With r²SCAN with HSE06 band edges, we obtain for an interstitial chlorine atom (Cl_{i}) in C-type Dy2O3 (chemical potentials referenced to the elemental phases) (remark: a lower state may be missing; the guest may have taken a host atom's site; the guest's 4f shell is frozen; not checked against measurements) a formation energy (E_F = E_g/2) of 1.38 eV.
With r²SCAN with HSE06 band edges, we obtain for interstitial Pd in wurtzite BeO in P63mc (with the pure elements as reservoirs) (remark: a lower state may be missing; not checked against measurements) a formation energy (E_F = E_g/2) of 10.91 eV and a favored charge state for the Fermi level at the gap center of 0.00 e.
With rev-vdW-DF2 with HSE06 band edges, we obtain for phosphorus replacing sulfur (PS) in B1 PbS (chemical potentials referenced to the elemental phases) (remark: not checked against measurements) a formation energy (E_F = E_g/2) of 1.40 eV and a favored charge state for the Fermi level at the gap center of -1 e.
Calculations on cadmium replacing gallium (CdGa) in Ga7AlAs8 in No. 216 (ordered alloy, site 24g, 4 × As at ⟨d⟩ = 2.46 Å, μ_i = μ_i(elemental) for every species) with r²SCAN with HSE06 band edges (remark: not checked against measurements) yield a formation energy (E_F = E_g/2) of 0.87 eV and a favored charge state for the Fermi level at the gap center of -1 e.
Calculations on Mo on Ga's site in GaAlSb2 in P-4m2 (an ordered alloy, with the pure elements as reservoirs) with rev-vdW-DF2 with HSE06 band edges (remark: not checked against measurements) yield a formation energy (E_F = E_g/2) of 3.26 eV and a favored charge state for the Fermi level at the gap center of 1 e.
With rev-vdW-DF2 with HSE06 band edges, we obtain for lead replacing arsenic (PbAs) in alpha-As2Se3 (Wyckoff site 4e with 3 Se neighbors at an average distance of 2.43 Å, chemical potentials set to those of the pure elements) (remark: not checked against measurements) a formation energy (E_F = E_g/2) of -0.22 eV and a favored charge state for the Fermi level at the gap center of -1 e.